DFT results

According to LAK with a full core hole on r2SCAN geometries, an O atom (neighbours Zn at 1.97 Å (which has 4 O), Zn at 1.98 Å (5 O), Zn at 2.07 Å (4 O), In at 2.16 Å (5 O); 2.86 Å from the defect) at an O vacancy (charge +2; the missing O was bonded to 2 In and 2 Zn; nearest metals In at 1.8 Å, Zn at 2.2 Å, Zn at 2.5 Å, In at 2.9 Å and Zn at 3.2 Å) in amorphous In-Zn oxide (In:Zn = 1:5) (1 eV broadening, energy scale calibrated to ZnO's measured peak) (remark: not checked against measurements; a learned potential made the glass) has an O K-edge absorption cross section at the 1st of 5 peaks of 0.26 Mb, an absolute height of the 2nd of 5 peaks in the oxygen K-edge absorption spectrum of 0.75 Mb, a maximum cross-section of the 3rd of 5 peaks in the O K-edge absorption spectrum of 0.73 Mb, an O K-edge XAS peak cross-section (peak 4 of 5) of 0.53 Mb and an O K-edge XAS peak cross-section (peak 5 of 5) of 0.46 Mb.

At the LAK with a full core hole on r2SCAN geometries level, an O atom (neighbours Zn at 1.93 Å (which has 4 O), Zn at 1.98 Å (4 O), In at 2.02 Å (5 O), Zn at 2.18 Å (5 O)) in amorphous In-Zn oxide (In:Zn = 1:2) (defect-free, quenched sample 5, 1 eV broadening, energy scale calibrated to ZnO's measured peak) (remark: not checked against measurements; a learned potential made the glass) shows an O K-edge absorption cross section at the 1st of 2 peaks of 0.92 Mb and an absolute height of the 2nd of 2 peaks in the oxygen K-edge absorption spectrum of 0.77 Mb.

According to r2SCAN with half a core hole, an O atom (neighbours Zn at 1.95 Å (which has 4 O), Ga at 1.98 Å (5 O), Zn at 2.08 Å (4 O), In at 2.48 Å (6 O)) in amorphous In-Ga-Zn oxide (In:Ga:Zn = 1:1:2) (defect-free, quenched sample 6, 1 eV broadening, energy scale calibrated to ZnO's measured peak) (remark: not checked against measurements; a learned potential made the glass) has an O K-edge absorption cross section at the 1st of 2 peaks of 1.25 Mb and an absolute height of the 2nd of 2 peaks in the oxygen K-edge absorption spectrum of 0.47 Mb.

According to r2SCAN with half a core hole, the mean spectrum of 8 random O atoms in a-InGaZnO₄ (low density, 4.75 g/cc) (pristine structure from quench run 8, 1 eV line broadening, absolute energy scale set by the measured peak of ZnO) (remark: not checked against measurements; a learned potential made the glass) has a X-ray absorption cross section at the single peak of the oxygen K edge of 1.06 Mb.

At the r2SCAN with a full core hole level, an O atom (neighbours Zn at 1.92 Å (which has 4 O), Zn at 1.97 Å (4 O), Ga at 1.99 Å (5 O), Zn at 2.08 Å (4 O)) in amorphous oxide of Ga and Zn in the atomic ratio 1:5 (pristine structure from quench run 1, 1 eV line broadening, absolute energy scale set by the measured peak of ZnO) (remark: not checked against measurements; a learned potential made the glass) shows an O K-edge absorption cross section at the 1st of 4 peaks of 1.08 Mb, an absolute height of the 2nd of 4 peaks in the oxygen K-edge absorption spectrum of 0.91 Mb, a maximum cross-section of the 3rd of 4 peaks in the O K-edge absorption spectrum of 0.73 Mb and an O K-edge XAS peak cross-section (peak 4 of 4) of 0.39 Mb.

According to LAK with a full core hole on r2SCAN geometries, an O atom (neighbours Ga at 1.83 Å (which has 4 O), Ga at 1.87 Å (5 O), Zn at 1.98 Å (4 O)) in amorphous Ga-Zn oxide (Ga:Zn = 2:1) (defect-free, quenched sample 3, 1 eV broadening, energy scale calibrated to ZnO's measured peak) (remark: not checked against measurements; a learned potential made the glass) has an O K-edge absorption cross section at the 1st of 3 peaks of 1.12 Mb, an absolute height of the 2nd of 3 peaks in the oxygen K-edge absorption spectrum of 0.89 Mb and a maximum cross-section of the 3rd of 3 peaks in the O K-edge absorption spectrum of 0.36 Mb.

According to r2SCAN with half a core hole, an O atom (neighbours Ga at 1.80 Å (which has 4 O), Zn at 1.91 Å (4 O), Zn at 1.91 Å (4 O); 3.32 Å from the defect) at an O vacancy (charge +2; the missing O was bonded to 1 Ga and 2 Zn; nearest metals Zn at 2.5 Å, Zn at 2.5 Å, Ga at 2.8 Å, Ga at 3.1 Å and Ga at 3.4 Å) in amorphous oxide of Ga and Zn in the atomic ratio 1:1 (1 eV broadening, energies calibrated against the measured ZnO peak) (remark: not checked against measurements; a learned potential made the glass; includes a lasting rearrangement of the glass) has an O K-edge absorption cross section at the 1st of 3 peaks of 1.07 Mb, an absolute height of the 2nd of 3 peaks in the oxygen K-edge absorption spectrum of 1.02 Mb and a maximum cross-section of the 3rd of 3 peaks in the O K-edge absorption spectrum of 0.92 Mb.

According to LAK with a full core hole on r2SCAN geometries, an O atom (neighbours Zn at 1.91 Å (which has 4 O), Zn at 1.94 Å (4 O), In at 2.01 Å (5 O); 3.25 Å from the defect) at an O vacancy (charge +2; the missing O was bonded to 1 In, 1 Ga and 1 Zn; nearest metals Zn at 2.2 Å, In at 2.2 Å, Ga at 2.3 Å, Zn at 3.3 Å and In at 3.4 Å) in amorphous In-Ga-Zn oxide (In:Ga:Zn = 4:2:3) (1 eV broadening, energy scale calibrated to ZnO's measured peak) (remark: not checked against measurements; a learned potential made the glass) has an O K-edge absorption cross section at the 1st of 3 peaks of 0.78 Mb, an absolute height of the 2nd of 3 peaks in the oxygen K-edge absorption spectrum of 0.93 Mb and a maximum cross-section of the 3rd of 3 peaks in the O K-edge absorption spectrum of 0.65 Mb.

At the LAK with a full core hole on r2SCAN geometries level, an O atom (neighbours Ga at 1.80 Å (which has 4 O), Ga at 1.92 Å (5 O), In at 2.16 Å (6 O)) in amorphous oxide of In and Ga in the atomic ratio 2:1 (pristine structure from quench run 5, 1 eV line broadening, absolute energy scale set by the measured peak of ZnO) (remark: not checked against measurements; a learned potential made the glass) shows an O K-edge absorption cross section at the 1st of 4 peaks of 0.94 Mb, an absolute height of the 2nd of 4 peaks in the oxygen K-edge absorption spectrum of 0.90 Mb, a maximum cross-section of the 3rd of 4 peaks in the O K-edge absorption spectrum of 0.73 Mb and an O K-edge XAS peak cross-section (peak 4 of 4) of 0.36 Mb.

At the r2SCAN with half a core hole level, an O atom (neighbours Zn at 1.92 Å (which has 4 O), Zn at 1.97 Å (4 O), Zn at 2.00 Å (4 O), In at 2.32 Å (6 O)) in amorphous In-Ga-Zn-O (In:Ga:Zn = 5:1:3) (pristine structure from quench run 5, 1 eV line broadening, absolute energy scale set by the measured peak of ZnO) (remark: not checked against measurements; a learned potential made the glass) shows an O K-edge absorption cross section at the 1st of 4 peaks of 1.18 Mb, an absolute height of the 2nd of 4 peaks in the oxygen K-edge absorption spectrum of 1.17 Mb, a maximum cross-section of the 3rd of 4 peaks in the O K-edge absorption spectrum of 0.65 Mb and an O K-edge XAS peak cross-section (peak 4 of 4) of 0.50 Mb.

At the r2SCAN with a full core hole level, an O atom (neighbours Ga at 1.86 Å (which has 5 O), Ga at 1.86 Å (5 O), Ga at 2.05 Å (6 O)) in amorphous In-Ga-Zn-O (In:Ga:Zn = 1:3:2) (pristine structure from quench run 5, 1 eV line broadening, absolute energy scale set by the measured peak of ZnO) (remark: not checked against measurements; a learned potential made the glass) shows an O K-edge absorption cross section at the 1st of 3 peaks of 0.98 Mb, an absolute height of the 2nd of 3 peaks in the oxygen K-edge absorption spectrum of 0.69 Mb and a maximum cross-section of the 3rd of 3 peaks in the O K-edge absorption spectrum of 0.94 Mb.

At the r2SCAN with a full core hole level, an O atom (neighbours Ga at 1.84 Å (which has 4 O), Ga at 1.92 Å (5 O), Ga at 1.97 Å (5 O)) in amorphous Ga-Zn oxide (Ga:Zn = 5:1) (defect-free, quenched sample 3, rearranged to a lower form, 1 eV broadening, energy scale calibrated to ZnO's measured peak) (remark: not checked against measurements; a learned potential made the glass) shows a X-ray absorption cross section at the single peak of the oxygen K edge of 1.36 Mb.

At the r2SCAN with a full core hole level, an O atom (of a hydroxyl; neighbours Zn at 1.96 Å (which has 4 O), In at 2.21 Å (6 O), In at 2.39 Å (6 O); H at 1.009 Å; 1.01 Å from the defect) at interstitial H (charge +1; as a hydroxyl; nearest metals Zn at 2.4 Å, In at 2.6 Å, In at 2.7 Å, In at 2.8 Å and Zn at 2.8 Å) in amorphous In-Zn oxide (In:Zn = 5:1) (1 eV broadening, energy scale calibrated to ZnO's measured peak) (remark: not checked against measurements; a learned potential made the glass) shows a X-ray absorption cross section at the single peak of the oxygen K edge of 1.37 Mb.

At the LAK with a full core hole on r2SCAN geometries level, an O atom (neighbours Ga at 1.87 Å (which has 5 O), In at 2.03 Å (5 O), In at 2.03 Å (6 O)) in amorphous In-Ga-Zn-O (In:Ga:Zn = 3:1:1) (pristine structure from quench run 7, 1 eV line broadening, absolute energy scale set by the measured peak of ZnO) (remark: not checked against measurements; a learned potential made the glass) shows an O K-edge absorption cross section at the 1st of 4 peaks of 0.71 Mb, an absolute height of the 2nd of 4 peaks in the oxygen K-edge absorption spectrum of 0.62 Mb, a maximum cross-section of the 3rd of 4 peaks in the O K-edge absorption spectrum of 0.83 Mb and an O K-edge XAS peak cross-section (peak 4 of 4) of 0.37 Mb.

According to r2SCAN with a full core hole, an O atom (neighbours In at 2.14 Å (which has 6 O), In at 2.16 Å (6 O), In at 2.16 Å (6 O), In at 2.20 Å (6 O)) in amorphous In₂O₃ (a-In₂O₃) (pristine structure from quench run 5, 1 eV line broadening, absolute energy scale set by the measured peak of ZnO) (remark: not checked against measurements; a learned potential made the glass) has an O K-edge absorption cross section at the 1st of 2 peaks of 1.42 Mb and an absolute height of the 2nd of 2 peaks in the oxygen K-edge absorption spectrum of 0.93 Mb.

At the LAK with a full core hole on r2SCAN geometries level, the mean spectrum of 56 random O atoms in amorphous oxide of In and Zn in the atomic ratio 1:1 (1 eV-broadened spectrum of the pristine material, energy-calibrated to the exp. ZnO peak) (remark: not checked against measurements; a learned potential made the glass) shows an O K-edge absorption cross section at the 1st of 2 peaks of 0.89 Mb and an absolute height of the 2nd of 2 peaks in the oxygen K-edge absorption spectrum of 0.72 Mb.

According to r2SCAN with a full core hole, an O atom (of a hydroxyl; neighbours In at 2.09 Å (which has 6 O), In at 2.19 Å (5 O); H at 0.976 Å; 0.98 Å from the defect) at interstitial H (charge +1; as a hydroxyl; nearest metals Zn at 2.5 Å, In at 2.6 Å, In at 2.6 Å, In at 3.3 Å and Zn at 3.4 Å) in amorphous In-Ga-Zn-O (In:Ga:Zn = 4:1:1) (1 eV broadening, energies calibrated against the measured ZnO peak) (remark: not checked against measurements; a learned potential made the glass) has an O K-edge absorption cross section at the 1st of 2 peaks of 1.17 Mb and an absolute height of the 2nd of 2 peaks in the oxygen K-edge absorption spectrum of 1.10 Mb.

According to LAK with a full core hole on r2SCAN geometries, an O atom (neighbours Ga at 1.80 Å (which has 4 O), Ga at 1.84 Å (4 O), Ga at 2.10 Å (5 O); 2.5 Å from the defect) at an O vacancy (charge 0; the missing O was bonded to 4 Ga; nearest metals Ga at 1.2 Å, Ga at 1.7 Å, Ga at 2.2 Å, Ga at 2.5 Å and Ga at 3.5 Å) in amorphous Ga2O3 (1 eV broadening, energy scale calibrated to ZnO's measured peak) (remark: not checked against measurements; a learned potential made the glass) has an O K-edge absorption cross section at the 1st of 5 peaks of 1.31 Mb, an absolute height of the 2nd of 5 peaks in the oxygen K-edge absorption spectrum of 0.72 Mb, a maximum cross-section of the 3rd of 5 peaks in the O K-edge absorption spectrum of 0.70 Mb, an O K-edge XAS peak cross-section (peak 4 of 5) of 0.49 Mb and an O K-edge XAS peak cross-section (peak 5 of 5) of 0.42 Mb.

According to r2SCAN with a full core hole, an O atom (neighbours Ga at 1.88 Å (which has 5 O), Ga at 1.89 Å (5 O), In at 2.21 Å (6 O)) in amorphous In-Ga-Zn-O (In:Ga:Zn = 2:3:1) (pristine structure from quench run 6, 1 eV line broadening, absolute energy scale set by the measured peak of ZnO) (remark: not checked against measurements; a learned potential made the glass) has an O K-edge absorption cross section at the 1st of 2 peaks of 1.29 Mb and an absolute height of the 2nd of 2 peaks in the oxygen K-edge absorption spectrum of 0.70 Mb.

At the r2SCAN with a full core hole level, an O atom (neighbours Zn at 1.91 Å (which has 4 O), In at 2.08 Å (6 O), In at 2.12 Å (5 O)) in amorphous oxide of In and Zn in the atomic ratio 2:1 (pristine structure from quench run 1, 1 eV line broadening, absolute energy scale set by the measured peak of ZnO) (remark: not checked against measurements; a learned potential made the glass) shows an O K-edge absorption cross section at the 1st of 3 peaks of 0.90 Mb, an absolute height of the 2nd of 3 peaks in the oxygen K-edge absorption spectrum of 0.87 Mb and a maximum cross-section of the 3rd of 3 peaks in the O K-edge absorption spectrum of 0.34 Mb.

According to LAK with a full core hole on r2SCAN geometries, an O atom (neighbours Ga at 1.89 Å (which has 5 O), In at 2.14 Å (6 O), In at 2.21 Å (6 O), In at 2.37 Å (5 O)) in amorphous In-Ga-Zn-O (In:Ga:Zn = 3:1:2) (pristine structure from quench run 7, 1 eV line broadening, absolute energy scale set by the measured peak of ZnO) (remark: not checked against measurements; a learned potential made the glass) has an O K-edge absorption cross section at the 1st of 2 peaks of 0.98 Mb and an absolute height of the 2nd of 2 peaks in the oxygen K-edge absorption spectrum of 0.81 Mb.

According to r2SCAN with a full core hole, an O atom (neighbours Ga at 1.77 Å (which has 3 O), Zn at 1.98 Å (4 O), Zn at 2.04 Å (4 O); 3.35 Å from the defect) at an O vacancy (charge +2; the missing O was bonded to 1 Ga and 2 Zn; nearest metals Zn at 1.7 Å, Ga at 2.6 Å, Zn at 3.1 Å, Zn at 3.2 Å and Ga at 3.3 Å) in amorphous oxide of Ga and Zn in the atomic ratio 1:2 (1 eV broadening, energies calibrated against the measured ZnO peak) (remark: not checked against measurements; a learned potential made the glass) has an O K-edge absorption cross section at the 1st of 5 peaks of 0.51 Mb, an absolute height of the 2nd of 5 peaks in the oxygen K-edge absorption spectrum of 0.85 Mb, a maximum cross-section of the 3rd of 5 peaks in the O K-edge absorption spectrum of 0.88 Mb, an O K-edge XAS peak cross-section (peak 4 of 5) of 0.44 Mb and an O K-edge XAS peak cross-section (peak 5 of 5) of 0.42 Mb.

According to r2SCAN with a full core hole, an O atom (neighbours Zn at 2.08 Å (which has 4 O), In at 2.15 Å (6 O), In at 2.18 Å (6 O), In at 2.23 Å (6 O); 2.7 Å from the defect) at an O vacancy (charge +2; the missing O was bonded to 1 Ga and 3 Zn; nearest metals Zn at 2.4 Å, Zn at 2.5 Å, Zn at 2.6 Å, Ga at 2.7 Å and In at 3.1 Å) in amorphous In-Ga-Zn-O (In:Ga:Zn = 3:2:1) (1 eV broadening, energies calibrated against the measured ZnO peak) (remark: not checked against measurements; a learned potential made the glass) has an O K-edge absorption cross section at the 1st of 3 peaks of 1.23 Mb, an absolute height of the 2nd of 3 peaks in the oxygen K-edge absorption spectrum of 0.64 Mb and a maximum cross-section of the 3rd of 3 peaks in the O K-edge absorption spectrum of 0.67 Mb.

According to r2SCAN with half a core hole, an O atom (neighbours Ga at 1.80 Å (which has 4 O), Ga at 1.86 Å (4 O), In at 2.50 Å (6 O)) in amorphous In-Ga-Zn oxide (In:Ga:Zn = 1:4:1) (defect-free, quenched sample 1, 1 eV broadening, energy scale calibrated to ZnO's measured peak) (remark: not checked against measurements; a learned potential made the glass) has an O K-edge absorption cross section at the 1st of 3 peaks of 0.92 Mb, an absolute height of the 2nd of 3 peaks in the oxygen K-edge absorption spectrum of 1.30 Mb and a maximum cross-section of the 3rd of 3 peaks in the O K-edge absorption spectrum of 0.39 Mb.